Computed values

[r2SCAN+rVV10] an O vacancy near the interface of amorphous Al2O3 on monolayer MoS2, 1.5 Å into the amorphous Al2O3 from interface 1, at a site bonded to 3 Al (remark: one site in one model; shallow levels aren't counted; includes a wider rearrangement of the stack; a lower structure may be missing): stable charge across the gap of monolayer MoS2 = 2 e